First-principles data

compound	symmetry	system	theory	result
SnGe3	R3m	+1% biaxial strain in the (0001) plane, other dimensions held	GFN1-xTB (tight binding)	energy relative to the unstrained structure 2.405 meV atom⁻¹; mean in-plane stress σ∥ (positive = tensile) 1.422 GPa
ScF3	Pm-3m	-	GGA-PBE	Voigt–Reuss–Hill shear modulus 42.61 GPa; Young's modulus (Voigt–Reuss–Hill average) 110.8 GPa; stiffness matrix element C11 239.3 GPa; stiffness matrix element C12 18.62 GPa; stiffness matrix element C44 19.66 GPa